Calculated properties

| Crystal | Symmetry | Case | Functional | Remark | Result |
|---|---|---|---|---|---|
| reaction CH* → C* + H* on Al-terminated γ-TiAl(110) precovered with 15.3 Al per nm² | - | 1.37 nm² of surface per periodic cell | optB88-vdW//rev-vdW-DF2 | not checked against measurements | ΔE_rxn (species adsorbed separately) -0.24 eV |
| polar orthorhombic ZrO₂ (space group 29) with a cation-site Sn fraction of 6.25% | - | ε = -2% (biaxial), (111) film, Zr₃₀Sn₂O₆₄ SQS supercell, uniform P reversal, spacer and polar layers trading places | r2SCAN+rVV10 | this method missed its lab check; real films switch at far lower fields | E_c,int from the path's maximum slope, forward direction 8.5 MV/cm; intrinsic switching field from the maximum slope of the energy path, backward 8.5 MV/cm |
| reaction cyclo[C(CH2CH3)CH2CH2CHCH]* → EtCpH* + H* on Al-terminated NiAl(100) | - | EtCpH: 1-ethylcyclopentadiene | rev-vdW-DF2 | not checked against measurements | ΔE_rxn (species adsorbed separately) -0.46 eV |
| bilayer of boron phosphide on WSSe (S-W-Se from the bottom) with its upper layer shifted 5/12 of the cell's long diagonal from AbA Ab stacking | - | sites lettered from the bottom, anions in capitals, strained to a common lattice, AbA Bc is at 1/3 | r2SCAN+rVV10 | not checked against measurements | energy vs. the AbA Bc stacking 9.68 meV per unit cell; interlayer distance between facing atomic planes 3.528 angstrom; potential step (top vacuum minus bottom vacuum) 791.0 mV |
| amorphous Y2O3 | - | reaction Y-O + H2 → Y-H + H-O of one molecule with one Y-O bond, at one 2.32 Å bond picked for a low transition state, with the attacked Y bonded to 6 O, and the leaving O to 3 Y at angles of 96° and 131° to the bond, in the product | r2SCAN+rVV10 | a learned potential made the glass; other bonds change too | internuclear distance r between the attacked yttrium and the leaving oxygen 3.30 angstrom; Y···H separation of the attacked centre and the guest molecule's attacking atom 2.37 angstrom; internuclear distance r between the attacking and transferred H atoms of the molecule 1.27 angstrom; separation between the departing oxygen and the hydrogen being transferred 1.04 angstrom |
| 4H-CSi | P6₃mc | Pd substitutional on Si (Pd_Si), 4H polytype, charge 0, spin 1, on the hexagonal site of Si, about Cs symmetry, nucleus: C with 4 Si at 1.88 to 1.89 Å, 4.75 Å from the atom with the most spin, mean of 6 alike | HSE06 | the ground state is unsure | smallest-magnitude principal value of the ¹³C hyperfine tensor 4.37 MHz; ¹³C hyperfine principal value A_2 (intermediate in magnitude) 4.41 MHz; principal ¹³C hyperfine coupling constant of largest magnitude 7.38 MHz; core contribution to A_iso(¹³C) -0.87 MHz |
| a-InGaO (In:Ga = 1:2) | - | O atom (bonded to 3 In and 1 Ga; 2.27 Å from the defect) at an O vacancy holding one H (charge -1; as H on metal; the missing O was bonded to 3 In and 1 Ga; nearest metals Ga at 1.8 Å, In at 2.2 Å, In at 2.4 Å, In at 2.7 Å and Ga at 2.8 Å) | r2SCAN | such values missed their lab check; a learned potential made the glass; metals trap two of the electrons, and in HSE06 such forms are almost never as stable as charge +1; includes a lasting rearrangement of the glass | ¹⁷O quadrupole coupling constant (C_Q) 2.69 MHz; quadrupolar asymmetry parameter η_Q 0.38 |
| As₂Se₃ | C2/m | vanadium substitutional on As, 4i site, CN = 6 (Se), mean d = 2.68 Å | DD-RSH-CAM | less sure for a partly filled d or f shell; this method missed its lab check | (0/−) defect level above the top of the valence band 0.57 eV; (0/−) defect level below the bottom of the conduction band 0.37 eV |
| Mo((CH3)3CN)2Cl2 adsorbed on Mo(110) precovered with 14.3 Al per nm² | - | 1.75 nm² of surface per periodic cell | rev-vdW-DF2 | an adsorbed state may be short-lived; it may split as it lands | longest Mo–Cl bond in the adsorbed species 2.70 angstrom |
| rhombohedral Bi₂Te₃ | - | Si substitutional on Bi (Si_Bi) | DD-RSH-CAM | - | Si–Te nearest-neighbour bond length for charge +1 2.57 angstrom; Si off-site displacement, q = +1 0.77 angstrom; Si–Te nearest-neighbour bond length for charge -1 2.76 angstrom; Si off-site displacement, q = -1 0.06 angstrom |
| gaseous Ni(OH)(dmap) | - | name: (1-dimethylamino-2-propoxo)(hydroxo)nickel | B2GP-PLYP-D3(BJ)//ωB97X-D3(BJ) | not checked against measurements; spin-contaminated | adiabatic ionization energy (AIE) 8.39 eV |
| α-Al₂O₃(0001), hydroxylated, 15.3 bridging OH groups/nm² | - | reaction (O)2AlEt* + H2O → (O)2Al(OH)* + C2H6 (co-reactant's ligand exchange; following O-H* + AlEt3 → O-AlEt2* + C2H6 and then O-H* + O-AlEt2* → (O)2AlEt* + C2H6; the grafted Al is bonded to two O and one OH of the surface), cell cross-section 1.37 nm² parallel to the surface | transition-state theory on HSE06-D3(BJ)//r2SCAN+rVV10 | r2SCAN+rVV10 missed its lab check on barriers | base-10 logarithm of the rate constant (s⁻¹) at 300 °C, with the adsorbed state as the initial state 4.3; base-10 logarithm of the rate constant (s⁻¹) at 400 °C, with the adsorbed state as the initial state 5.6 |